DFT results

[transition-state theory on optB88-vdW//r²SCAN+rVV10] amorphous WO3 with 4.1 OH per nm² (a model of tungsten's native oxide), reaction O-H* + MoCp2H2 → O-MoH2(C5H5)* + CpH (MoCp2H2 = bis(cyclopentadienyl)dihydridomolybdenum), 1.46 nm² cell, gas at 10 Pa (remark: not checked against measurements; one patch of a glass that a learned potential made): E_a,des of the gaseous product at 250 °C (Arrhenius) = 1.10 eV, log10[k_des(product) (s⁻¹)] at 250 °C = 8.4